rutile (TiO₂), Os_Ti defect, charge -1, spin 1/2, about C2h symmetry, nucleus: O with 2 Ti at 1.94 to 1.95 Å and 1 Os at 2.00 Å, 2.0 Å from the atom with the most spin, mean of 2 alike by r²SCAN on HSE06 geometries => electric quadrupole interaction constant eQV_zz/h of O-17 -3.03 MHz, Voronoi spin population of the atom 0.048 electrons
monoclinic ZrO₂, Ge_Zr-Oᵢ associate, charge +1, spin 1/2, about C1 symmetry, nucleus: O with 1 Ge at 1.86 Å and 2 Zr at 2.08 to 2.19 Å, 3.33 Å from the atom with the most spin by r²SCAN on HSE06 geometries => electric quadrupole interaction constant eQV_zz/h of O-17 -3.78 MHz, Voronoi spin population of the atom 0.057 electrons